Calculated properties

the reaction Mo((CH3)3CN)2Cl2* → Mo((CH3)3CN)Cl2* + (CH3)3CN* on Mo(110) was studied in optB88-vdW//rev-vdW-DF2 (remark: this method puts whole depositions too far uphill; a bond is so stretched that an adsorbate may be little more than its pieces), where its surface reaction energy ΔE, each adsorbate in its own cell equals -0.44 eV.
the gas-phase dissociative electron attachment e⁻ + GaMe3(AsH3) → GaMe2(AsH3)⁻ + CH3 was studied in ωB97M-V//ωB97X-D3(BJ) (remark: not checked against measurements), where its 0 K thermochemical limit for the reaction equals 2.34 eV.
Within DD-PBE0 on HSE06 geometries, a Si vacancy defect (v$_\text{Si}$) in 4H-SiC (4H polytype, charge -3, spin 1/2, on the quasi-cubic site of Si, about Cs symmetry, nucleus: Si with 4 C at 1.83 to 1.91 Å, 1.83 Å from the atom with the most spin, mean of 2 alike) is found to have a ∫(ρ↑ − ρ↓) dV over the atom's Voronoi cell of 0.007 electrons.
Within BEEF-vdW on rev-vdW-DF2 geometries, an ordered monolayer of the thiol C12H26S (R-SH → RS* + H*, R = dodecyl, H* on a surface anion) on pristine (10-10) face of AlN (remark: not checked against measurements; a small difference, which magnifies errors) is found to have a reaction energy per additional molecule as coverage goes from 2.59 to 3.24 nm⁻² (negative if favourable) of -4.0 eV and a reaction energy per additional molecule as coverage goes from 3.24 to 4.32 nm⁻² (negative if favourable) of -2.8 eV.
A Zn atom (bonded to 4 O; 3.79 Å from the defect) at interstitial H (charge -1; as H on metal; nearest metals Ga at 1.5 Å, Ga at 1.9 Å, Ga at 3.1 Å, Ga at 3.6 Å and In at 3.8 Å) in amorphous In-Ga-Zn-O (In:Ga:Zn = 2:3:1) was studied in HSE06 on r2SCAN geometries (remark: such values missed their lab check; a learned potential made the glass; usually not the lowest form at this charge; includes a lasting rearrangement of the glass), where its ⁶⁷Zn C_Q equals 12.3 MHz.
the reaction CCCCC* → CCCC* + C* on Al-terminated θ-CuAl2(001) was studied in rev-vdW-DF2 (remark: the surface itself rearranges), where its d(C–C) at the saddle point for the bond being cleaved equals 2.37 Å, its ν‡ (magnitude of the imaginary frequency, fixed slab) equals 206 1/cm, its net atomic Bader charges summed over the adsorbate in the transition state equals -5.04 e and its change in forward activation energy on including zero-point energy equals -0.06 eV.
Within r2SCAN+rVV10//rev-vdW-DF2, the reaction CH3C(CH3)NCH* → CH3C(CH2)NCH* + H* on Si-terminated CoSi2(111) (remark: not checked against measurements) is found to have a surface reaction energy ΔE, each adsorbate in its own cell of 0.15 eV.
Within r2SCAN+rVV10//rev-vdW-DF2, SiC adsorbed on Ir(111) (remark: the same calculation in rev-vdW-DF2 missed its lab check) is found to have a formation energy relative to CH$_{4}$(g), SiH$_{4}$(g) and H$_{2}$(g) of 0.41 eV.
Within harmonic transition-state theory on rev-vdW-DF2, the reaction SiCl(CH3)3* → SiCl(CH3)2* + CH3* on Co(0001) (remark: this method missed its lab check on barriers; the path may rise further; only an estimate, as no saddle converged; further bonds break past the saddle) is found to have a decadic logarithm of the forward rate coefficient in s⁻¹ at 200 °C of 2.1, a decadic logarithm of the forward rate coefficient in s⁻¹ at 300 °C of 3.7, a decadic logarithm of the forward rate coefficient in s⁻¹ at 400 °C of 4.9, a log10(k$_{rev}$/s⁻¹) at 300 °C, per site at unit coverages of -0.8 and a log10 of the reactive sticking probability at 300 °C of -7.7.
HfO$_{2}$ + 6.25 at.% Al (cation basis), orthorhombic Pbca, antipolar, with 1.56% of O sites empty to balance the dopant charge (epitaxial constraint: polar phase (001), biaxial strain +2%, orientation of lowest energy for this phase, 1 SQS, Hf$_{30}$Al$_{2}$O$_{63}$) was studied in r2SCAN+rVV10, where its mean Al charge state from Bader partitioning, positive for electron loss equals 2.59 e, its mean Hf charge state from Bader partitioning, positive for electron loss equals 2.73 e and its mean O charge state from Bader partitioning, positive for electron loss equals -1.38 e.
Ta replacing Ce (Ta$_\text{Ce}$) in ceria (CeO$_{2}$) (optimal growth conditions for doping, Ta at -3.22 eV and Ce at -4.6 eV on a chemical-potential scale where the pure elements are 0) was studied in r2SCAN with HSE06 band edges (remark: not checked against measurements), where its E$_{f}$(q = +1, E$_{F}$ = E$_{VBM}$) equals -1.82 eV and its E$_{form}$ (E$_{F}$ at midgap) equals 0.00 eV.
Ni impurity at the coincidence-matched Cu(111)/Ta(110) (bcc) heterointerface (1 solute per 0.78 nm², 14:10 surface unit cell match, twist angle 10.2°, Ta strain 3.1% and -2.7%) was studied in r2SCAN (remark: not checked against measurements; an idealized interface, with no sites tried inside the Ta; the conductor would break within itself first), where its E(solute on Ta fracture surface) − E(substitutional solute in bulk Cu) equals -0.24 eV.
A Zn atom (bonded to 4 O; 2.54 Å from the defect) at interstitial H (charge -1; as a hydroxyl; nearest metals Ga at 2.4 Å, Ga at 2.5 Å, Zn at 2.5 Å, Ga at 2.6 Å and In at 2.7 Å) in amorphous InGaZnO$_{4}$ generated with a cooling rate of 3 K/ps was studied in r2SCAN (remark: not checked against measurements; a learned potential made the glass; metals trap two of the electrons, and in HSE06 such forms are almost never as stable as charge +1; includes a lasting rearrangement of the glass; without the cell's charged background, about 0.2 eV higher per unit of positive charge; with the core hole its sign may differ), where its Zn 1s binding energy shift in the initial-state approximation, relative to the Zn mean in the pristine film equals 0.21 eV and its initial-state Zn 1s core-level binding energy shift relative to the same atom in the defect-free structure equals 0.28 eV.
free-standing 2H-WS$_{2}$ monolayer with Mo at the W site was studied in dielectric-dependent range-separated hybrid r2SCAN, where its lowest-energy charge state for a mid-gap Fermi level equals 0.00 e and its sole thermodynamically stable charge equals 0.00 e.
an isolated neutral Si–Te atom pair (collision: head-on, energy: CM frame, electronic state: lowest found) was studied in scalar-relativistic MP2 (remark: not checked against measurements), where its distance of closest approach at 1000 eV equals 0.558 Å and its distance of closest approach at 3000 eV equals 0.3752 Å.
Within LDA, (Be, F) co-doped anatase TiO$_{2}$ (1 Be_Ti + 2 F_O in 16 f.u.) (most stable of the configurations tested, unstressed, P1 space group) (remark: not checked against measurements) is found to have a calculated VBM–CBM gap of 2.1 eV.